Computed values

- Hf5AlN8 (space group Pm), close pair: GGA-PBEsol interaction energy of the pair (negative for attraction) 0.315 eV
- rhombohedral ZnMgSi₂O₆ (space group R3, #146): MACE-MPA-0 (machine-learned potential) bulk modulus 179 GPa
- tetragonal Li₃Cl₂Br (space group I4/mmm, #139): PET-OMat-S (machine-learned potential) elastic constant C44 22.47 GPa, Poisson's ratio (Hill average) 0.238, longitudinal speed of sound in a polycrystal 4.520 km/s, transverse speed of sound in a polycrystal 2.649 km/s, elastic Debye temperature 331.2 K
- (010)-oriented orthorhombic CoNaF₄ surface (space group Cmmm, #65), d_slab = 10.7 Å: GGA-PBEsol (remark: doubtful) net moment 0.7 μB per atom
- calcite-type InBO3 (space group R-3c), Si substituting for B, 1 in 8: GGA-PBE lattice constant a 4.951 Å, lattice constant c 15.86 Å, mean distance from the doped site to its 3 nearest neighbours 1.601 Å, change in volume per atom 3.213 %
- (100)-oriented orthorhombic Pd₂GeSi surface (space group Pmn2₁, #31), d_slab = 5.2 Å: GGA-PBE mean distance to the nearest neighbour 2.438 Å, distance between the film's outermost nuclei 3.363 Å, shortest distance between two atoms 2.390 Å
- wurtzite InN (space group P63mc), O substituting for N, 12.5% O: r²SCAN lattice constant a 3.562 Å, lattice constant c 5.770 Å, mean distance from the doped site to its 4 nearest neighbours 2.225 Å, change in volume per atom 1.355 %
- tetragonal Ru₂CaSrO₆ (space group I4̄2m, #121): MACE-MPA-0 (machine-learned potential) (remark: doubtful: the cell and its end members may not have kept one structure) energy of mixing from SrRuO3 and CaRuO3 in the I4/mcm structure -0.203 meV/atom
- D011 Al₃Ni: MACE-MPA-0 (machine-learned potential) energy of formation -0.4 eV per atom [measured: formation enthalpy -36 kcal/mol (orthorhombic, 298 K)]
- PbGeO4 (space group Cmmm), (010) surface, 6.9 Å film: revPBE+D3(BJ) ionization potential 7.4 eV
- cubic Zn₄SeS₃ (space group P4̄3m, #215), neutral antisite Se on the S sublattice (SeS), vs. pure elements, 32 atoms/cell: r²SCAN defect formation energy 0.3 eV
- orthorhombic CdMg₄O₅ (space group Immm, #71): HSE calculated band gap 3.7 eV
- tetragonal C₃Si (space group P4̄m2, #115), neutral antisite C on the Si sublattice (CSi), Si-rich chemical potentials, 32 atoms per supercell, biaxial ε∥ = +1% in (001): GGA-PBEsol defect formation energy 0.1 eV
- (010)-oriented monoclinic ZnBe₃STeSe₂ surface (space group Cm, #8), d_slab = 15.2 Å: GGA-PBE ionization potential 5.7 eV
- rhombohedral GaInPAs (space group R3m, #160), C dopant on a P site (CP), 1-in-7 replacement: GGA-PBE lattice constant a 4.089 Å, lattice constant c 20.13 Å, mean distance from the doped site to its 4 nearest neighbours 2.167 Å, change in volume per atom -3.223 %
- mullite-type Al₄Bi₂O₉, neutral vacancy on the O sublattice (VO) (site 2 of 4), cell size N_atoms = 30: DFT-LDA calculated widest gap near the Fermi level 1.598 eV, calculated gap between filled and empty levels 0.878 eV
- Ge5SiN8 (space group F-43m), C substituting for N (next to 4 Ge), 1 in 16: GGA-PBEsol (remark: doubtful: the moment doesn't fit the electron count, so bands are partly filled on this k-mesh) net spin moment of the cell 0.500 μB, largest spin moment on one atom 0.075 μB
- cubic Ba₃Cs (space group Fm3̄m, #225): PET-OMat-S (machine-learned potential) volume 72 Å³ per atom
- monoclinic Zn₄Mg₂S₃Te₃ (space group Cm, #8): r²SCAN shortest distance between two atoms 2.340 Å
- CoSi₂, (110)-cut slab, thickness ~8 Å, Fe replacing the outermost Si atoms: BLYP work function 4.1 eV
- YTlBr4 (space group Cmmm), (010) surface, 20.9 Å film: GGA-PBEsol ionization potential 6.5 eV
- (100)-oriented orthorhombic Cd₅SSe₄ surface (space group Imm2, #44), d_slab = 6.5 Å: r²SCAN mean distance to the nearest neighbour 2.564 Å, distance between the film's outermost nuclei 4.677 Å, shortest distance between two atoms 2.470 Å
- (101)-oriented tetragonal CuO surface (space group P4₂/mmc, #131), d_slab = 10.3 Å: MACE-MPA-0 (machine-learned potential) surface energy 0.5 J/m²
- hexagonal Pt₃NaB (space group P6/mmm, #191), neutral vacancy on the Na sublattice (VNa) (14-fold site), vs. pure elements, 30 atoms/cell: r²SCAN defect formation energy 1.7 eV
- beta-Sn (space group I41/amd), (101) surface, 17.0 Å film: GGA-PBE mean distance to the nearest neighbour 2.990 Å, distance between the film's outermost nuclei 14.06 Å, shortest distance between two atoms 2.970 Å
- (101̄0)-oriented hexagonal IrMn₃ surface (space group P6₃/mmc, #194), d_slab = 8.8 Å: DFT-LDA (remark: doubtful) work function 4.8 eV
- (100)-oriented monoclinic In₄S₅Se surface (space group C2, #5), d_slab = 4.9 Å: GGA-PBE ionization potential 6.1 eV
- 1T-PtSe₂ (space group P3̄m1, #164), Cr dopant on a Pt site (CrPt), 1-in-9 replacement: rev-vdW-DF2 density of states within about 0.4 eV of the Fermi level 0.251 states/eV per atom, spin polarisation near the Fermi level 7.18 %, net spin moment of the cell 2.866 μB, largest spin moment on one atom 2.726 μB
- trigonal Al₃In₃P₃Sb₂As (space group P31m, #157): LAK (remark: doubtful: it includes the strain energy of another functional's geometry) energy of mixing from InAlPAs and InAlPSb in the P3m1 structure 3.458 meV/atom
- (110)-oriented cubic KCsSiF₆ surface (space group F4̄3m, #216), d_slab = 6.1 Å: DFT-LDA calculated smallest direct gap 7.127 eV
- Mg2PtSi (space group P63/mmc), neutral Pt-on-Si antisite, 32-atom cell: GGA-PBEsol density of states within about 0.4 eV of the Fermi level 0.188 states/eV per atom
- monoclinic Nb₃Ta₂CN₄ (space group Cm, #8): GGA-PBEsol density of states within about 0.4 eV of the Fermi level 0.298 states/eV per atom